First-principles data

| formula | system | method | remark | result |
|---|---|---|---|---|
| the reaction Ni(tmeda)* → Ni(CH3N(CH2)CH2CH2N(CH3)CH3)* + H* on Al-terminated Ni2Al3(10-11) | tmeda: tetramethylethylenediamine | r2SCAN+rVV10//rev-vdW-DF2 | this method puts whole depositions too far uphill | surface reaction energy ΔE, each adsorbate in its own cell -0.30 eV |
| ZnO | palladium-for-zinc substitution, 300 K, defect conc. 1E20/cm3, q = +1, 3 unpaired e⁻, relaxation-time approx., excl. free-carrier scattering | HSE06 (partly with r2SCAN force constants) + T-matrix and Boltzmann transport | the same calculation in r2SCAN missed its lab check on dopants that give free carriers; the defect's scattering is probably a little low; leaves out scattering by the defect's spin or reorientation | 50% accumulation frequency of the lattice thermal conductivity 1.8 THz; MFP below which phonons contribute 50% of the lattice thermal conductivity 170 nm |
| sapphire (Al2O3) | platinum-for-aluminum substitution, charge -2, spin 1/2, about C1 symmetry, nucleus: O with 4 Al at 1.86 to 2.01 Å, 2.9 Å from the atom with the most spin | hybrid DFT (HSE06) | this charge is never the stable one | atomic p spin population ρp (PAW sphere) 0.015 electrons |
| protonolysis reaction BCl2OCH3(g) + CH3OH(g) → BCl(OCH3)2(g) + HCl(g) | - | PBE0-D3(BJ)//ωB97X-D3(BJ) | - | enthalpy change of the reaction at 298 K -50.1 kJ/mol |